Relaxed structures from a DFT study of one V atom on free-standing monolayer 1H-MoS2 with Re in place of one Mo

They can include metastable forms and reference structures, such as a clean host or a free molecule. Learned potentials proposed many of the starting structures, and made any amorphous part.

A slab (Mo26ReS54V, net moment 2 μB), relaxed in r2SCAN+rVV10:
82
Lattice="14.2758 8.2421 0 -14.2758 8.2421 0 0 0 17" pbc="T T F"
S -0.024 1.786 6.321
S -4.762 4.588 6.281
S -1.593 4.578 6.278
S 1.575 4.561 6.279
S 4.755 4.574 6.279
S 7.936 4.585 6.295
S -12.656 7.31 6.281
S -9.51 7.325 6.287
S -6.341 7.333 6.281
S -3.17 7.334 6.286
S -0.007 7.325 6.288
S 3.164 7.318 6.28
S 6.339 7.324 6.285
S 9.504 7.326 6.29
S -11.102 10.065 6.283
S -7.924 10.078 6.284
S -4.749 10.087 6.295
S -1.586 10.081 6.306
S 1.578 10.075 6.295
S 4.749 10.07 6.285
S 7.918 10.07 6.287
S 11.081 10.082 6.288
S -3.15 12.846 6.348
S -0.009 12.833 6.346
S 3.172 12.818 6.295
S 6.345 12.819 6.281
S 12.716 7.352 6.38
Mo 1.586 2.734 7.836
Mo -4.777 2.76 7.841
Mo -1.632 2.767 7.849
Mo -9.507 5.492 7.842
Mo -6.346 5.501 7.836
Mo -3.171 5.501 7.839
Mo -0.007 5.485 7.838
Mo 3.163 5.483 7.834
Mo 6.334 5.493 7.841
Mo -7.926 8.245 7.839
Mo -4.759 8.245 7.842
Mo 1.585 8.234 7.842
Mo 4.75 8.235 7.838
Mo -9.518 10.986 7.837
Mo -6.346 10.993 7.848
Mo 3.172 10.984 7.849
Mo 6.337 10.988 7.839
Mo 9.498 5.517 7.866
Re -14.156 8.194 7.852
Mo -11.092 8.235 7.851
Mo -1.588 8.24 7.852
Mo 7.919 8.238 7.85
Mo 11.031 8.279 7.858
Mo -3.169 10.98 7.868
Mo 0.002 10.971 7.868
Mo -1.577 13.744 7.902
Mo 1.617 13.755 7.865
S -0.005 1.804 9.368
S 3.176 1.836 9.398
S -3.206 1.864 9.41
S -7.924 4.577 9.395
S -4.766 4.593 9.393
S -1.592 4.587 9.404
S 1.579 4.563 9.391
S 4.748 4.574 9.393
S 7.905 4.58 9.406
S -12.646 7.322 9.442
S -9.499 7.325 9.399
S -6.345 7.327 9.395
S -3.177 7.325 9.401
S 0.001 7.314 9.397
S 3.167 7.311 9.393
S 6.328 7.323 9.399
S 9.489 7.337 9.43
S -7.934 10.074 9.397
S -4.77 10.064 9.408
S -1.586 10.058 9.421
S 1.599 10.051 9.409
S 4.757 10.065 9.397
S 7.914 10.079 9.398
S 3.201 12.813 9.406
S 12.708 7.453 9.476
S -3.246 12.792 9.5
S 0.083 12.78 9.504
V -1.579 13.78 10.722

A slab (Mo26ReS54V, net moment 2 μB), relaxed in r2SCAN+rVV10:
82
Lattice="14.2758 8.2421 0 -14.2758 8.2421 0 0 0 17" pbc="T T F"
S -3.164 1.83 6.327
S 3.162 1.831 6.327
S -4.765 4.574 6.302
S -1.591 4.581 6.312
S 1.589 4.581 6.312
S 4.763 4.575 6.302
S -9.552 7.332 6.318
S -6.362 7.325 6.296
S -3.183 7.325 6.293
S -0.001 7.322 6.298
S 3.18 7.325 6.293
S 6.359 7.325 6.296
S 9.55 7.332 6.318
S -7.942 10.074 6.303
S -4.766 10.072 6.293
S -1.594 10.064 6.299
S 1.591 10.064 6.298
S 4.764 10.073 6.293
S 7.939 10.073 6.303
S -6.333 12.824 6.303
S -3.163 12.818 6.305
S -0.002 12.788 6.312
S 3.161 12.819 6.305
S 6.331 12.824 6.303
S -0.001 1.847 6.364
S -1.51 15.581 6.421
S 1.508 15.582 6.421
Mo -4.77 8.241 7.849
Mo 4.768 8.241 7.849
Re 0 0.12 7.935
Mo -4.761 2.751 7.87
Mo -1.602 2.775 7.891
Mo 1.6 2.776 7.891
Mo 4.759 2.751 7.87
Mo -6.354 5.495 7.854
Mo -3.183 5.503 7.857
Mo -0.001 5.504 7.865
Mo 3.181 5.504 7.857
Mo 6.351 5.495 7.854
Mo -7.941 8.241 7.859
Mo -1.595 8.235 7.851
Mo 1.592 8.236 7.851
Mo 7.939 8.241 7.859
Mo -11.104 8.257 7.897
Mo 11.102 8.256 7.897
Mo -6.347 10.987 7.854
Mo -3.184 10.982 7.856
Mo -0.001 10.959 7.863
Mo 3.181 10.982 7.856
Mo 6.344 10.987 7.854
Mo -4.748 13.735 7.869
Mo -1.571 13.655 7.881
Mo 1.567 13.656 7.881
Mo 4.746 13.735 7.869
S -3.189 1.849 9.446
S 3.187 1.85 9.447
S -4.77 4.589 9.416
S -1.602 4.62 9.427
S 1.599 4.62 9.427
S 4.768 4.589 9.416
S -9.509 7.323 9.428
S -6.352 7.325 9.409
S -3.186 7.333 9.408
S -0.001 7.336 9.41
S 3.184 7.333 9.408
S 6.349 7.325 9.409
S 9.507 7.323 9.429
S -7.926 10.073 9.416
S -4.768 10.065 9.41
S -1.6 10.052 9.412
S 1.597 10.053 9.412
S 4.765 10.066 9.409
S 7.924 10.073 9.416
S -6.344 12.818 9.412
S -3.185 12.792 9.433
S -0.001 12.755 9.444
S 3.182 12.792 9.432
S 6.342 12.817 9.412
S -0.001 1.974 9.54
S -1.65 15.506 9.532
S 1.651 15.505 9.534
V 0.001 0.036 10.707

A slab (Mo26ReS54V), relaxed in r2SCAN+rVV10:
82
Lattice="14.2758 8.2421 0 -14.2758 8.2421 0 0 0 17" pbc="T T F"
S -0.013 1.875 5.883
S -12.637 7.302 5.906
S -11.08 10.058 5.947
S -3.224 12.796 5.875
S 0.056 12.782 5.9
S -1.527 15.571 5.903
S -4.749 4.558 5.985
S -1.586 4.584 5.958
S 1.599 4.587 5.952
S 4.769 4.576 5.969
S 7.926 4.575 5.955
S -9.507 7.32 5.98
S -6.339 7.307 5.982
S -3.164 7.318 5.971
S 0.018 7.325 5.97
S 3.192 7.326 5.984
S 6.373 7.328 5.984
S 9.567 7.337 5.965
S 11.114 10.041 5.964
S -7.923 10.058 5.966
S -4.763 10.052 5.95
S -1.56 10.063 5.953
S 1.595 10.064 5.983
S 4.777 10.064 5.994
S 7.951 10.063 5.99
S 3.196 12.805 5.975
S 6.359 12.807 5.993
Re -14.204 8.267 7.37
Mo -1.579 13.689 7.372
Mo -1.585 2.736 7.496
Mo 1.589 2.734 7.477
Mo -9.511 5.49 7.54
Mo -6.33 5.481 7.546
Mo -3.161 5.486 7.529
Mo 0.009 5.487 7.516
Mo 3.181 5.483 7.526
Mo 6.358 5.487 7.526
Mo -11.114 8.24 7.516
Mo -7.925 8.235 7.536
Mo -4.75 8.236 7.526
Mo -1.574 8.238 7.522
Mo 1.598 8.235 7.539
Mo 4.781 8.232 7.546
Mo 7.977 8.232 7.535
Mo 11.208 8.193 7.508
Mo -9.509 10.98 7.519
Mo -6.337 10.983 7.513
Mo -3.165 10.985 7.478
Mo -0.002 11 7.519
Mo 3.179 10.984 7.542
Mo 9.545 10.962 7.538
Mo -4.744 13.734 7.493
Mo 1.586 13.736 7.493
Mo 6.363 10.977 7.551
S -0.012 1.762 8.995
S -3.137 12.848 9.005
S 3.163 1.834 9.06
S 1.585 4.545 9.064
S -7.921 4.573 9.102
S -4.732 4.557 9.095
S -1.572 4.557 9.069
S 4.769 4.567 9.08
S -9.528 7.331 9.085
S -6.331 7.323 9.092
S -3.16 7.324 9.081
S 0.005 7.314 9.083
S 3.186 7.31 9.092
S 6.384 7.312 9.092
S 9.62 7.304 9.07
S 11.166 10.006 9.078
S -7.92 10.075 9.081
S -4.737 10.085 9.063
S -1.594 10.082 9.061
S 1.578 10.078 9.088
S 4.769 10.064 9.103
S 7.965 10.052 9.101
S -6.319 12.818 9.066
S 3.16 12.829 9.079
S -0.037 12.911 9.091
S 1.484 15.563 9.07
V -0.935 15.207 9.362
S 12.431 7.436 11.125

A slab (Mo26ReS54V, net moment 4 μB), relaxed in r2SCAN+rVV10:
82
Lattice="14.2758 8.2421 0 -14.2758 8.2421 0 0 0 17" pbc="T T F"
S -3.184 1.842 6.266
S -0.001 1.779 6.33
S 3.181 1.842 6.266
S -4.765 4.585 6.258
S -1.585 4.561 6.269
S 1.583 4.561 6.269
S 4.763 4.585 6.258
S 7.943 4.585 6.269
S -9.513 7.327 6.272
S -6.34 7.33 6.258
S -3.171 7.321 6.259
S -0.001 7.316 6.265
S 3.169 7.321 6.259
S 6.338 7.33 6.258
S 9.511 7.327 6.272
S -7.919 10.077 6.261
S -4.745 10.083 6.269
S -1.586 10.07 6.278
S 1.584 10.07 6.278
S 4.742 10.083 6.269
S 7.917 10.077 6.261
S -3.145 12.839 6.308
S -0.001 12.822 6.341
S 3.143 12.839 6.308
S 6.33 12.828 6.27
S 12.704 7.334 6.356
S 1.569 15.576 6.356
Mo -1.612 2.748 7.839
Mo 1.609 2.748 7.839
Mo -4.774 2.757 7.817
Mo 4.771 2.757 7.817
Mo -9.516 5.498 7.842
Mo -6.348 5.5 7.815
Mo -3.172 5.492 7.816
Mo -0.001 5.485 7.823
Mo 3.17 5.492 7.816
Mo 6.345 5.5 7.815
Mo 9.514 5.498 7.842
Mo -7.92 8.243 7.819
Mo -4.754 8.241 7.816
Mo -1.59 8.228 7.821
Mo 1.588 8.228 7.821
Mo 4.752 8.241 7.816
Mo 7.917 8.243 7.818
Mo -11.055 8.279 7.83
Mo 11.052 8.279 7.83
Mo -6.339 10.992 7.82
Mo -3.171 10.988 7.841
Mo -0.001 10.951 7.843
Mo 3.168 10.988 7.842
Mo 6.336 10.992 7.82
Mo -1.591 13.722 7.894
Mo 1.589 13.722 7.894
Re -0.001 16.477 7.89
S -0.001 1.835 9.398
S -3.212 1.86 9.39
S 3.209 1.86 9.39
S -7.922 4.578 9.38
S -4.766 4.588 9.371
S -1.591 4.58 9.382
S 1.589 4.58 9.382
S 4.763 4.588 9.371
S 7.92 4.578 9.38
S -9.487 7.337 9.388
S -6.338 7.328 9.373
S -3.176 7.316 9.374
S -0.001 7.314 9.375
S 3.174 7.316 9.374
S 6.335 7.328 9.373
S 9.485 7.337 9.388
S -1.598 10.038 9.391
S 1.596 10.038 9.391
S -7.919 10.077 9.373
S -4.763 10.067 9.381
S 4.761 10.067 9.381
S 7.917 10.077 9.373
S -3.198 12.809 9.421
S 3.195 12.809 9.421
S -12.624 7.382 9.48
S 12.621 7.382 9.479
S -0.001 12.724 9.486
V -0.002 14.653 10.742

A slab (Mo26ReS54V), relaxed in r2SCAN+rVV10:
82
Lattice="14.2758 8.2421 0 -14.2758 8.2421 0 0 0 17" pbc="T T F"
S 3.348 12.704 6.632
S 3.18 1.878 6.822
S -4.757 4.534 6.821
S -7.902 4.563 6.796
S -1.591 4.559 6.823
S 1.589 4.595 6.802
S 4.778 4.621 6.785
S 7.95 4.592 6.82
S -6.362 7.303 6.794
S -3.202 7.29 6.785
S 0.002 7.314 6.791
S 3.189 7.343 6.8
S 6.393 7.344 6.824
S -9.546 7.36 6.806
S -12.725 7.507 6.843
S -1.615 10.043 6.826
S 4.786 10.047 6.801
S -7.924 10.077 6.785
S -4.773 10.059 6.796
S 1.547 10.064 6.811
S 7.962 10.055 6.842
S -0.143 12.743 6.825
S -0.006 1.834 6.886
S 9.595 7.335 6.892
S 11.127 10.017 6.888
S -3.176 12.818 6.875
S -1.477 15.531 7.035
Mo 1.658 13.707 7.934
Mo 4.787 2.798 8.339
Mo -9.512 5.503 8.316
Mo -7.94 8.243 8.349
Mo -4.781 8.22 8.346
Mo -1.617 8.19 8.341
Mo 3.165 10.966 8.322
Mo -1.588 2.767 8.418
Mo 1.594 2.804 8.392
Mo -6.345 5.478 8.363
Mo -3.187 5.478 8.365
Mo 0.003 5.502 8.361
Mo 3.183 5.516 8.351
Mo 6.356 5.511 8.365
Mo 1.586 8.237 8.355
Mo 4.78 8.242 8.367
Mo 7.963 8.24 8.411
Mo -11.089 8.325 8.42
Mo -3.218 10.948 8.387
Mo -0.05 10.926 8.424
Mo -6.351 10.98 8.356
Mo 6.352 10.983 8.369
Mo 9.529 10.972 8.411
Mo -4.769 13.724 8.416
Re 0.073 0.133 8.534
Mo 11.158 8.224 8.491
Mo -1.636 13.607 8.537
S 3.022 12.903 9.754
S 3.247 1.957 9.922
S -4.767 4.579 9.938
S -1.59 4.619 9.937
S 1.602 4.634 9.929
S 4.769 4.612 9.911
S -9.511 7.32 9.907
S -6.362 7.316 9.908
S -3.203 7.303 9.909
S -0.005 7.325 9.909
S 3.18 7.335 9.913
S 6.353 7.328 9.939
S -1.656 9.948 9.92
S -4.801 10.029 9.924
S -7.934 10.075 9.904
S 1.599 10.055 9.917
S 4.742 10.085 9.907
S -6.375 12.8 9.934
S 6.319 12.828 9.903
S -3.164 1.844 10.002
S -0.001 1.968 10.001
S 9.528 7.311 9.996
S 7.923 10.078 9.956
S -3.292 12.741 10.003
V 0.944 14.107 10.039
S -1.458 15.518 10.049
S -12.592 7.928 10.34
S -0.449 12.419 10.367

A slab (Mo26ReS54V), relaxed in r2SCAN+rVV10:
82
Lattice="14.2758 8.2421 0 -14.2758 8.2421 0 0 0 17" pbc="T T F"
S -0.001 2.126 6.758
S -1.617 4.684 6.916
S 1.615 4.684 6.916
S -3.343 12.725 6.94
S 3.341 12.725 6.94
S -7.877 4.551 6.992
S -4.752 4.577 6.966
S 4.75 4.577 6.966
S 7.875 4.551 6.992
S -9.532 7.303 7.024
S -6.37 7.306 6.982
S 6.368 7.306 6.982
S 9.53 7.303 7.024
S -3.194 7.367 6.962
S -0.001 7.389 6.956
S 3.192 7.367 6.962
S -7.959 10.049 6.99
S -4.819 10.036 6.987
S 4.817 10.036 6.987
S 7.957 10.049 6.99
S -11.092 10.061 6.97
S -1.593 10.107 7.009
S 1.591 10.107 7.009
S 11.089 10.061 6.97
S -0.001 12.892 7.139
S -1.562 15.57 7.103
S 1.559 15.569 7.104
Re -0.002 0.543 8.366
Mo -4.735 2.751 8.534
Mo 4.733 2.751 8.534
Mo -1.601 2.861 8.455
Mo 1.599 2.861 8.455
Mo -6.315 5.478 8.542
Mo -3.181 5.538 8.509
Mo 3.179 5.538 8.509
Mo 6.313 5.478 8.542
Mo -0.001 5.55 8.486
Mo -4.794 8.22 8.538
Mo 4.792 8.22 8.538
Mo -1.602 8.261 8.53
Mo 1.6 8.261 8.53
Mo -7.942 8.219 8.555
Mo 7.94 8.219 8.556
Mo -11.092 8.254 8.584
Mo 11.09 8.254 8.585
Mo -3.258 10.931 8.565
Mo 3.255 10.931 8.564
Mo -6.393 10.962 8.552
Mo -0.001 10.971 8.592
Mo 6.391 10.962 8.552
Mo -1.968 13.522 8.638
Mo 1.965 13.523 8.637
Mo -4.841 13.684 8.575
Mo 4.839 13.684 8.575
V -0.002 14.755 8.718
S -1.589 4.646 10.045
S 1.587 4.646 10.045
S -3.138 1.867 10.085
S 3.135 1.867 10.085
S -0.001 2.016 10.056
S -7.846 4.545 10.12
S 7.844 4.545 10.12
S -4.722 4.583 10.089
S 4.72 4.583 10.089
S -9.503 7.311 10.123
S -6.353 7.301 10.107
S -3.183 7.338 10.087
S -0.001 7.343 10.07
S 3.181 7.338 10.087
S 6.351 7.3 10.107
S 9.501 7.311 10.124
S -4.831 10.011 10.115
S 4.829 10.011 10.115
S -7.975 10.059 10.104
S -1.609 10.052 10.114
S 1.606 10.052 10.114
S 7.973 10.059 10.105
S -3.392 12.665 10.242
S 3.39 12.665 10.241
S -0.001 12.807 10.16
S -1.678 15.423 10.179
S 1.676 15.423 10.179

A slab (Mo26ReS54V, net moment 2 μB), relaxed in r2SCAN+rVV10:
82
Lattice="14.2758 8.2421 0 -14.2758 8.2421 0 0 0 17" pbc="T T F"
S -0.219 2.435 6.663
S 1.999 15.078 6.663
S 2.965 1.712 6.812
S 4.722 4.571 6.964
S 7.943 4.586 7.006
S 1.544 4.763 6.954
S -9.379 7.198 6.954
S -6.324 7.304 7.049
S 6.348 7.315 7.035
S 3.162 7.357 7.049
S -7.957 10.047 6.965
S -4.768 10.083 7.035
Re 0.796 0.461 7.085
S -4.782 4.585 7.087
S -1.702 4.731 7.064
S 9.57 7.347 7.067
S -3.206 7.367 7.08
S -0.042 7.392 7.064
S 4.777 10.025 7.08
S -1.609 10.078 7.071
S 1.579 10.051 7.087
S 7.923 10.053 7.071
S 11.051 10.095 7.059
S 3.245 12.645 7.064
S -0.009 12.766 7.059
S 6.38 12.753 7.065
S -3.129 12.857 7.068
S 12.99 7.5 7.223
Mo 1.431 2.893 8.381
Mo -11.055 8.035 8.381
Mo 4.667 2.695 8.455
Mo 6.323 5.46 8.549
Mo -6.386 10.989 8.549
Mo -1.691 2.861 8.574
Mo -6.36 5.484 8.633
Mo 3.151 5.495 8.553
Mo 9.524 5.5 8.593
Mo -0.04 5.563 8.596
Mo -7.942 8.225 8.553
Mo 1.568 8.235 8.633
Mo 4.768 8.203 8.618
Mo 7.933 8.215 8.609
Mo -4.788 8.271 8.618
Mo -1.621 8.27 8.643
Mo 11.135 8.288 8.642
Mo 6.351 10.946 8.643
Mo -3.196 11.006 8.609
Mo -0.018 10.965 8.637
Mo 9.486 10.987 8.637
Mo 1.631 13.59 8.574
Mo -1.531 13.742 8.642
Mo 4.797 13.669 8.596
Mo -3.231 5.558 8.655
Mo 3.197 10.909 8.655
V 14.241 8.223 9.09
S 3.021 1.745 9.886
S -0.045 1.989 10.119
S 4.714 4.479 10.06
S 1.562 4.573 10.094
S 7.901 4.563 10.115
S -9.535 7.309 10.094
S 6.347 7.252 10.149
S -8.041 10.086 10.06
S -4.822 10.114 10.149
S 1.698 15.452 10.119
S -3.188 1.868 10.181
S -4.795 4.582 10.205
S -1.627 4.644 10.176
S -6.389 7.35 10.158
S -0.026 7.344 10.192
S 3.171 7.278 10.158
S 9.522 7.319 10.161
S -3.222 7.381 10.208
S 1.57 10.041 10.205
S 4.78 10.004 10.208
S 7.928 10.026 10.193
S -1.63 10.095 10.193
S -3.177 12.829 10.161
S 0.023 12.791 10.181
S 3.208 12.754 10.177
S 6.347 12.79 10.192
S 12.575 7.261 10.338

A slab (Mo26ReS54V, net moment 4 μB), relaxed in r2SCAN+rVV10:
82
Lattice="14.2758 8.2421 0 -14.2758 8.2421 0 0 0 17" pbc="T T F"
S -0.022 1.881 5.881
S 1.59 4.593 5.95
S -12.646 7.308 5.904
S -11.089 10.063 5.945
S -4.773 10.058 5.948
S -3.233 12.803 5.872
S 0.047 12.787 5.897
S -1.536 15.577 5.9
S -4.759 4.564 5.984
S -1.595 4.59 5.956
S 4.76 4.582 5.967
S 7.917 4.581 5.952
S -9.517 7.326 5.978
S -6.349 7.313 5.98
S -3.174 7.324 5.969
S 0.009 7.331 5.969
S 3.183 7.332 5.983
S 6.364 7.334 5.983
S 9.558 7.343 5.963
S 11.105 10.047 5.962
S -7.933 10.064 5.964
S -1.569 10.068 5.951
S 1.586 10.07 5.982
S 4.768 10.071 5.993
S 7.941 10.069 5.989
S 3.187 12.811 5.973
S 6.35 12.813 5.992
Re -14.213 8.273 7.368
Mo -1.588 13.695 7.369
Mo -1.594 2.742 7.494
Mo 1.579 2.74 7.474
Mo -9.52 5.496 7.539
Mo -6.34 5.487 7.544
Mo -3.17 5.492 7.527
Mo 0 5.493 7.514
Mo 3.172 5.489 7.524
Mo 6.349 5.493 7.524
Mo 9.523 5.498 7.491
Mo -11.123 8.245 7.514
Mo -7.934 8.241 7.534
Mo -4.76 8.243 7.523
Mo -1.583 8.244 7.52
Mo 1.589 8.242 7.537
Mo 4.772 8.238 7.544
Mo 7.968 8.238 7.534
Mo 11.199 8.199 7.505
Mo -9.518 10.986 7.517
Mo -6.346 10.989 7.51
Mo -3.174 10.991 7.475
Mo -0.011 11.006 7.518
Mo 3.17 10.99 7.54
Mo 6.354 10.984 7.55
Mo 9.536 10.968 7.537
Mo 1.576 13.742 7.491
S -0.021 1.768 8.992
S -3.146 12.853 9.002
S 3.154 1.84 9.058
S -7.93 4.579 9.101
S -4.741 4.564 9.094
S -1.581 4.563 9.067
S 1.576 4.551 9.062
S 4.76 4.573 9.078
S -9.537 7.337 9.083
S -6.34 7.33 9.09
S -3.17 7.33 9.079
S -0.004 7.319 9.081
S 3.176 7.315 9.091
S 6.375 7.318 9.09
S 9.611 7.309 9.068
S 11.157 10.011 9.076
S -7.929 10.081 9.079
S -4.746 10.091 9.061
S -1.603 10.088 9.059
S 1.569 10.084 9.087
S 4.76 10.07 9.101
S 7.956 10.058 9.1
S -6.328 12.824 9.063
S 3.15 12.835 9.077
S -0.047 12.918 9.089
S 1.474 15.568 9.068
V -0.945 15.214 9.36
S 12.424 7.44 11.128

A slab (Mo26ReS54V), relaxed in r2SCAN+rVV10:
82
Lattice="14.2758 8.2421 0 -14.2758 8.2421 0 0 0 17" pbc="T T F"
S 12.701 7.977 6.498
S 3.17 1.87 7.019
S -3.222 2.032 6.965
S 0.051 2.036 6.961
S -9.522 7.332 7.035
S 6.343 7.333 7.045
S 9.47 7.312 6.981
S 7.938 10.118 7.029
S 1.587 15.535 7.006
S -7.91 4.589 7.054
S 4.749 4.588 7.051
S -4.751 4.667 7.075
S -1.584 4.7 7.081
S 1.584 4.663 7.08
S -6.353 7.34 7.092
S 3.19 7.326 7.105
S -4.801 10.035 7.117
S 1.653 10.005 7.143
S -7.946 10.073 7.063
S 4.785 10.064 7.077
S -6.36 12.798 7.068
S 3.212 12.778 7.074
S -3.151 7.396 7.166
S -0.009 7.391 7.175
S 0.102 12.654 7.212
S -3.177 12.761 7.228
S -1.576 10.126 7.311
V -1.449 14.297 7.559
Re 0 0.164 8.377
Mo 11.084 8.357 8.386
Mo -4.761 2.813 8.595
Mo -1.582 2.822 8.558
Mo 1.591 2.803 8.592
Mo 4.739 2.753 8.603
Mo -9.495 5.498 8.603
Mo -6.355 5.509 8.636
Mo 3.194 5.494 8.642
Mo 6.333 5.494 8.605
Mo 9.448 5.522 8.637
Mo -7.968 8.246 8.621
Mo 4.799 8.237 8.637
Mo -11.131 8.267 8.556
Mo 7.952 8.272 8.568
Mo 6.373 10.998 8.612
Mo 1.669 13.708 8.645
Mo -3.178 5.537 8.672
Mo 0.007 5.533 8.677
Mo -4.809 8.233 8.698
Mo 1.651 8.208 8.718
Mo -6.394 10.967 8.655
Mo 3.244 10.952 8.675
Mo -1.584 8.266 8.77
Mo -3.38 10.911 8.804
Mo 0.232 10.869 8.838
Mo -1.549 12.814 9.285
S -1.559 15.366 9.629
S -12.797 7.409 10.04
S -3.152 1.818 10.075
S -0.027 1.815 10.072
S 3.147 1.83 10.142
S -9.578 7.343 10.147
S 9.591 7.405 10.076
S -7.927 4.58 10.177
S -4.77 4.592 10.2
S -1.588 4.576 10.198
S 1.602 4.578 10.201
S 4.77 4.565 10.178
S 7.864 4.599 10.179
S -6.42 7.308 10.212
S 3.26 7.283 10.228
S 6.406 7.333 10.159
S -7.999 10.067 10.187
S 4.848 10.06 10.204
S 7.965 10.083 10.151
S 3.268 12.836 10.187
S -3.204 7.328 10.274
S 0.028 7.318 10.283
S -4.933 9.992 10.316
S 1.792 9.958 10.344
S -1.595 10.131 10.313
S -3.519 12.725 10.475
S 0.399 12.678 10.502

A slab (Mo26ReS54V), relaxed in r2SCAN+rVV10:
82
Lattice="14.2758 8.2421 0 -14.2758 8.2421 0 0 0 17" pbc="T T F"
S -12.489 7.21 6.606
S -9.46 7.315 6.746
S 3.21 12.776 6.746
S 3.137 1.875 6.798
S -7.896 4.558 6.791
S 1.571 4.575 6.835
S 4.76 4.579 6.778
S 7.931 4.585 6.791
S -6.326 7.3 6.784
S -3.169 7.311 6.8
S -0.006 7.322 6.791
S 3.173 7.34 6.771
S 6.359 7.33 6.8
S -7.939 10.072 6.773
S -4.77 10.065 6.771
S -1.586 10.072 6.778
S 1.583 10.08 6.773
S 4.79 10.069 6.784
S -3.178 12.835 6.835
S -0.056 12.828 6.798
S -0.041 1.921 6.875
S -4.736 4.534 6.852
S -1.593 4.548 6.889
S 9.54 7.347 6.889
S 12.591 7.316 6.874
S 7.98 10.075 6.852
S -3.12 1.8 7.001
Re -14.126 8.155 7.961
Mo 4.754 2.746 8.338
Mo -9.5 5.484 8.316
Mo 3.186 5.521 8.334
Mo 6.337 5.487 8.345
Mo -11.061 8.237 8.275
Mo -7.915 8.234 8.326
Mo -4.762 8.241 8.339
Mo 4.757 8.245 8.339
Mo -1.584 8.252 8.345
Mo 1.586 8.255 8.332
Mo -6.356 10.983 8.332
Mo -3.189 10.963 8.334
Mo -0.002 10.993 8.338
Mo 3.187 10.978 8.326
Mo 1.611 13.702 8.275
Mo 1.575 2.781 8.439
Mo -6.337 5.487 8.367
Mo -3.182 5.516 8.396
Mo 0 5.533 8.39
Mo 9.484 5.475 8.39
Mo 7.907 8.238 8.396
Mo 6.355 10.985 8.366
Mo -1.622 13.729 8.44
Mo -4.751 2.742 8.461
Mo -1.562 2.812 8.557
Mo 11.059 8.188 8.557
S -12.745 7.358 9.718
S -7.943 4.585 9.908
S 4.753 4.574 9.896
S 1.643 4.672 9.922
S -9.512 7.321 9.861
S -6.346 7.333 9.901
S 3.172 7.348 9.892
S 6.303 7.31 9.916
S -3.179 7.369 9.916
S 0.009 7.375 9.916
S -11.084 10.043 9.899
S -7.936 10.062 9.887
S -4.778 10.062 9.892
S -1.585 10.08 9.896
S 1.593 10.083 9.887
S 4.752 10.07 9.901
S -3.225 12.724 9.922
S -6.383 12.788 9.916
S 0.035 12.818 9.899
S 3.179 12.818 9.861
S -4.772 4.609 9.967
S -1.608 4.716 9.993
S 9.387 7.276 9.993
S 7.897 10.069 9.967
S -3.181 1.836 10.07
V -0.443 0.255 10.165
S 0.053 2.398 10.394
S -2.05 15.238 10.394

A slab (Mo26ReS54V, net moment 2 μB), relaxed in r2SCAN+rVV10:
82
Lattice="14.2758 8.2421 0 -14.2758 8.2421 0 0 0 17" pbc="T T F"
S -0.004 2.125 6.76
S 12.43 7.176 6.757
S 1.839 15.418 6.76
S -4.76 4.579 6.932
S -1.608 4.626 6.936
S 1.602 4.626 6.935
S 4.754 4.579 6.931
S 7.91 4.566 6.928
S -9.468 7.316 6.935
S -6.334 7.317 6.93
S -3.176 7.34 6.93
S -0.003 7.345 6.929
S 3.17 7.34 6.93
S 6.328 7.317 6.93
S 9.462 7.316 6.935
S -7.933 10.069 6.931
S -4.775 10.063 6.93
S -1.591 10.071 6.932
S 1.586 10.071 6.932
S 4.769 10.063 6.93
S 7.927 10.07 6.932
S -3.208 12.778 6.935
S 3.203 12.777 6.936
S 6.36 12.809 6.929
S 3.177 1.834 6.956
S 11.092 10.077 6.956
S -0.002 12.809 6.956
Re 14.272 8.239 7.451
Mo 4.761 2.748 8.49
Mo -1.596 2.799 8.491
Mo 1.59 2.799 8.491
Mo -6.34 5.488 8.49
Mo -3.184 5.518 8.49
Mo -0.003 5.527 8.49
Mo 3.179 5.518 8.49
Mo 6.334 5.488 8.49
Mo 9.484 5.475 8.488
Mo -11.057 8.219 8.491
Mo -7.908 8.235 8.489
Mo -4.762 8.24 8.49
Mo -1.589 8.249 8.49
Mo 1.583 8.249 8.491
Mo 4.756 8.24 8.49
Mo 7.902 8.235 8.489
Mo 11.052 8.219 8.49
Mo -6.356 10.983 8.49
Mo -3.193 10.967 8.489
Mo -0.003 10.981 8.491
Mo 3.187 10.967 8.49
Mo 6.35 10.983 8.49
Mo 9.509 10.991 8.491
Mo -1.631 13.703 8.49
Mo 1.626 13.702 8.491
Mo 4.786 13.717 8.489
V 14.273 8.24 9.581
S 3.173 1.831 10.023
S -4.76 4.579 10.05
S -1.607 4.625 10.042
S 1.601 4.625 10.041
S 4.754 4.578 10.049
S -9.47 7.315 10.041
S -6.334 7.318 10.05
S 3.171 7.339 10.05
S 6.329 7.317 10.05
S 9.464 7.315 10.04
S -7.933 10.069 10.049
S -4.774 10.064 10.049
S -1.592 10.072 10.049
S 1.586 10.072 10.05
S 7.928 10.069 10.049
S 11.097 10.073 10.024
S -3.208 12.78 10.04
S -0.003 12.815 10.024
S 3.203 12.78 10.042
S 7.911 4.567 10.05
S -3.176 7.34 10.05
S -0.003 7.344 10.051
S 4.769 10.063 10.05
S 6.359 12.809 10.051
S -0.003 2.115 10.243
S 12.439 7.181 10.241
S 1.831 15.424 10.242
